[PBEsol on HSE06 geometries] SiO2 on GaN(1-100), N dangling bond (backed by three Ga) (charge -1; 0.8 Å into the GaN from the interface; nearest its centre are N at 0.0 Å, Ga at 1.8 Å and Ga at 1.8 Å) in a stack (remark: atoms' shifts narrowly missed their lab check; one small model of the interface): N 1s ΔBE due to the defect (initial state, single atom, r = 0.0 Å from the defect centre) = -2.18 eV, mean defect-induced chemical shift of the gallium 2p binding energy (initial state, 2 atoms at 1.8 Å from the defect centre) = -1.03 eV, Ga 2p ΔBE due to the defect (initial state, single atom, r = 1.9 Å from the defect centre) = -1.03 eV, initial-state ΔBE(N 1s) due to the defect (avg. of 2 atoms, lower ΔBE of 2 site types 3.1 Å from defect center) = -0.64 eV, defect-induced ΔEB(N 1s) (initial state, one atom 3.1 Å from the defect center, higher of 2 distinct values there) = -0.54 eV, initial-state ΔBE(N 1s) due to the defect (avg. of 2 atoms, lower ΔBE of 2 site types 3.2 Å from defect center) = -0.59 eV
[HISS] interstitial H near the interface of pseudomorphic Ge on Si(001), 5.8 Å into the Ge from interface 1, bonded to 2 Ge at charge +1, bonded to 1 Ge at charge -1, Fermi level at the VBM of Ge, against H2 molecules (remark: one site in one model; a charge may be bound only by the small cell; not checked against measurements): formation energy of the 0 charge state = 2.13 eV